First-principles data

## Zr12Sn3MoO32 (I-43m)
r2SCAN meta-GGA results
modulus of elasticity in shear: 49 GPa
modulus of elasticity: 138 GPa

## Lu6Ge4O17 (P2/c, No. 13)
DD-r2SCANH with spin-orbit coupling results
DD-r2SCANH minimum direct gap minus fundamental gap: 0.00 eV

## Ru2NiBa3O9 (P63/mmc, No. 194)
r2SCAN meta-GGA results
bulk modulus: 122 GPa

## FeGa2Al6 (P-62m)
r2SCAN meta-GGA results
max. atomic moment: 0.93 μ_B
magnetic polarization J: 0.00 T
magnitude of the spin polarization at the Fermi level: 0.00 %
energetic preference for ferromagnetism over the lowest-lying alternative ordering: -18 meV per magnetic atom

## NaYSe2O8 (I-4, No. 82)
r2SCAN, of the electrons alone, at long wavelengths results
index of refraction: 1.799
birefringence magnitude: 0.029

## GaCuGeS4 (I-4, No. 82)
r2SCAN meta-GGA results
modulus of elasticity in shear: 34 GPa
modulus of elasticity: 83 GPa

## ordered Mg0.25Zn0.75S(230) surface (Pmn21, No. 31)
r2SCAN meta-GGA results
surface formation energy: 0.53 J m-2

## stannite-type FeCu2GeSe4, element: Fe
r2SCAN, contact part results
contact contribution to the magnetic hyperfine field at the Fe site: 11.3 T

## cubic Li3Bi (Fm-3m), (110) surface
r2SCAN+rVV10 results
surface formation energy: 0.62 J m-2

## Hf3Te2 (I4/mmm, No. 139)
vdW-DF-cx results
calculated E_gap: 0.00 eV

## CdMnSb (P4/nmm, No. 129)
r2SCAN meta-GGA results
magnetic moment per atom: 0.00 μB per atom

## MoNiB2 (Pnma), (210) surface, no spin
r2SCAN meta-GGA results
electron work function: 5.06 eV

## BeLiP (P4/nmm, No. 129)
RPA on RPBE's orbitals, for r2SCAN's lowest face results
RPA surface energy: 0.52 J m-2

## ThCu2K2Se4 (C2/m, No. 12), neutral copper vacancy, Cu-rich
r2SCAN meta-GGA results
formation energy E_f: 0.45 eV

## Co4Fe5Ge (R-3m, No. 166)
r2SCAN meta-GGA results
average volume per atom: 11.4 Å³ per atom

## ordered Ba0.2Sr0.8O (R-3m, No. 166)
r2SCAN+rVV10 results
ΔH_f: -2.99 eV/atom